First-principles data

We ran r²SCAN+rVV10 on monoclinic C$_{12}$H$_{10}$CoN$_6$O$_6$ in P2$_1$/c, monoclinic and found that its magnetisation is 0.10 T.